DFT results

reaction CH$_3$C(C)C(C)CHCHCC* + O* → CH$_2$C(C)C(C)CHCHCC* + OH* on the Ru(0001) surface | optB88-vdW//rev-vdW-DF2 (remark: the same calculation in rev-vdW-DF2 missed its lab check) | activation barrier from reactants adsorbed at infinite separation 1.34 eV
the reaction MoO2Cl2* + Si* → MoO2Cl* + SiCl* on Mo(110) precovered with 10.7 Si per nm², 1.12 nm² cell | r2SCAN+rVV10//rev-vdW-DF2 (remark: the same calculation in rev-vdW-DF2 missed its lab check on clean surfaces' barriers; an adsorbed state may be short-lived; the surface itself rearranges) | activation barrier from reactants adsorbed at infinite separation 1.01 eV
reaction CH$_3$C* + O* → CH$_2$C* + OH* on the Cu(111) surface | optB88-vdW//rev-vdW-DF2 (remark: the same calculation in rev-vdW-DF2 missed its lab check) | activation barrier from reactants adsorbed at infinite separation 0.87 eV
the reaction H2O* + Cl* → HCl* + OH* on Ir(111) | r2SCAN+rVV10//rev-vdW-DF2 (remark: the same calculation in rev-vdW-DF2 missed its lab check) | activation barrier from reactants adsorbed at infinite separation 1.64 eV